Computed values

IrPt2NiAl4 in Pmm2
functional: PBEsol
ρ_calc: 11.51 g cm⁻³
nearest-neighbor distance averaged over all atoms: 2.549 Å
a: 2.934 Å
b: 4.288 Å
lattice constant c: 8.591 Å
average distance from the Pt site to its 8 nearest neighbors: 2.632 Å

RbLaTiO₄ in I4mm
functional: PBEsol
ρ_calc: 4.920 g cm⁻³
nearest-neighbor distance averaged over all atoms: 2.175 Å
a: 3.680 Å
lattice constant c: 16.76 Å
average distance from the Rb site to its 9 nearest neighbors: 3.183 Å

Gd2Ru3Fe3Si4 in P2/m
functional: PBEsol
remark: doubtful
ρ_calc: 8.414 g cm⁻³
nearest-neighbor distance averaged over all atoms: 2.459 Å
a: 5.163 Å
b: 7.261 Å
lattice constant c: 5.318 Å
lattice parameter β (conventional cell): 117.3 deg

CuZn₃O₄ in Cm
functional: PBEsol
ρ_calc: 5.726 g cm⁻³
nearest-neighbor distance averaged over all atoms: 1.956 Å
a: 11.86 Å
b: 3.210 Å
lattice constant c: 5.591 Å
lattice parameter β (conventional cell): 118.1 deg

titanium disilicide (TiSi₂) in Fm-3m
functional: PBE
ρ_calc: 3.286 g cm⁻³
nearest-neighbor distance averaged over all atoms: 2.575 Å
a: 5.947 Å
average distance from the Ti site to its 8 nearest neighbors: 2.575 Å
lab value: TiSi2 (orthorhombic, Fddd): density = 4.13 g/cm³ (X-ray density)

ScSb3SeTe5 in Cm
functional: PBE+D3(BJ)
ρ_calc: 6.381 g cm⁻³
nearest-neighbor distance averaged over all atoms: 2.844 Å
a: 14.46 Å
b: 4.106 Å
lattice constant c: 9.905 Å
lattice parameter β (conventional cell): 93.64 deg

CdAlGaTe₄ in I-4
functional: r2SCAN
ρ_calc: 5.175 g cm⁻³
nearest-neighbor distance averaged over all atoms: 2.666 Å
a: 6.231 Å
lattice constant c: 11.89 Å
average distance from the Ga site to its 4 nearest neighbors: 2.646 Å

Ru3NiRh2Al6 in Cmmm
functional: r2SCAN
ρ_calc: 7.742 g cm⁻³
nearest-neighbor distance averaged over all atoms: 2.551 Å
a: 4.203 Å
b: 12.61 Å
lattice constant c: 5.906 Å
average distance from the Rh site to its 14 nearest neighbors: 2.754 Å

W₃ZrS₆Se₂ in Imm2
functional: PBE+D3(BJ)
ρ_calc: 7.273 g cm⁻³
nearest-neighbor distance averaged over all atoms: 2.448 Å
a: 3.263 Å
b: 24.39 Å
lattice constant c: 5.697 Å
average distance from the Zr site to its 6 nearest neighbors: 2.522 Å

TaVC₂ in P4/mmm
functional: PBEsol
ρ_calc: 10.60 g cm⁻³
nearest-neighbor distance averaged over all atoms: 2.150 Å
a: 3.053 Å
lattice constant c: 4.301 Å
average distance from the V site to its 6 nearest neighbors: 2.156 Å

Cd₃ZnSSe₃ in Pm
functional: PBE
ρ_calc: 5.155 g cm⁻³
nearest-neighbor distance averaged over all atoms: 2.530 Å
a: 6.954 Å
b: 4.238 Å
lattice constant c: 7.340 Å
lattice parameter β (conventional cell): 90.15 deg

In₃AlB₂N₆ in Cm
functional: rev-vdW-DF2
ρ_calc: 5.438 g cm⁻³
nearest-neighbor distance averaged over all atoms: 1.740 Å
a: 13.07 Å
b: 2.981 Å
lattice constant c: 8.045 Å
lattice parameter β (conventional cell): 111.6 deg

W2PtAl5 in P4/mmm
functional: PBEsol
ρ_calc: 9.656 g cm⁻³
nearest-neighbor distance averaged over all atoms: 2.713 Å
a: 3.837 Å
lattice constant c: 8.151 Å
average distance from the Pt site to its 12 nearest neighbors: 2.740 Å

InFePBr in P4mm
functional: rev-vdW-DF2
ρ_calc: 5.352 g cm⁻³
nearest-neighbor distance averaged over all atoms: 2.565 Å
a: 3.264 Å
lattice constant c: 8.197 Å
average distance from the Fe site to its 4 nearest neighbors: 2.360 Å

SnSi₅C₆ in P3m1
functional: PBE
ρ_calc: 3.998 g cm⁻³
nearest-neighbor distance averaged over all atoms: 1.910 Å
a: 3.182 Å
lattice constant c: 15.69 Å
average distance from the Sn site to its 4 nearest neighbors: 2.098 Å

LaBi₂O₄Br in P4/mmm
functional: PBE
ρ_calc: 7.626 g cm⁻³
nearest-neighbor distance averaged over all atoms: 2.466 Å
a: 4.008 Å
lattice constant c: 9.498 Å
average distance from the La site to its 8 nearest neighbors: 2.510 Å

LaLuAl2O6 in R32
functional: r2SCAN
ρ_calc: 7.378 g cm⁻³
nearest-neighbor distance averaged over all atoms: 1.980 Å
a: 5.303 Å
lattice constant c: 12.86 Å
average distance from the Lu site to its 3 nearest neighbors: 2.243 Å

zinc blende aluminum phosphide
functional: PBE
ρ_calc: 2.304 g cm⁻³
nearest-neighbor distance averaged over all atoms: 2.385 Å
a: 5.508 Å
average distance from the Al site to its 4 nearest neighbors: 2.385 Å
lab value: density = 2.4 g/cm³ (cubic, 300 K), a = 5.464 Å

osmium (Os) in P6₃/mmc
functional: r2SCAN
ρ_calc: 22.49 g cm⁻³
nearest-neighbor distance averaged over all atoms: 2.678 Å
a: 2.740 Å
lattice constant c: 4.322 Å
average distance from the Os site to its 12 nearest neighbors: 2.709 Å
lab value: density = 22.6 g/cm³ (293 K, given as specific gravity), a = 2.73 Å (hexagonal)

Ge2OF2 in C2/m
functional: r2SCAN+rVV10
ρ_calc: 4.277 g cm⁻³
nearest-neighbor distance averaged over all atoms: 1.912 Å
a: 8.625 Å
b: 7.672 Å
lattice constant c: 4.755 Å
lattice parameter β (conventional cell): 100.4 deg

Be3HgO4 in I-42m
functional: r2SCAN
ρ_calc: 6.743 g cm⁻³
nearest-neighbor distance averaged over all atoms: 1.751 Å
a: 4.255 Å
lattice constant c: 7.935 Å
average distance from the Hg site to its 4 nearest neighbors: 2.151 Å

Y₃AlO₆ in R3
functional: PBEsol
ρ_calc: 5.188 g cm⁻³
nearest-neighbor distance averaged over all atoms: 2.031 Å
a: 5.520 Å
lattice constant c: 14.18 Å
average distance from the Y site to its 6 nearest neighbors: 2.276 Å

Mn₃ZnF₈ in P-42m
functional: PBEsol
ρ_calc: 4.598 g cm⁻³
nearest-neighbor distance averaged over all atoms: 2.056 Å
a: 5.166 Å
lattice constant c: 5.171 Å
average distance from the Zn site to its 4 nearest neighbors: 1.943 Å

rock-salt BaSe in Fm-3m
functional: r2SCAN
ρ_calc: 4.896 g cm⁻³
nearest-neighbor distance averaged over all atoms: 3.323 Å
a: 6.645 Å
average distance from the Ba site to its 6 nearest neighbors: 3.323 Å
lab value: density = 5.02 g/cm³ (cubic, 298 K), a = 6.59 Å (rock salt)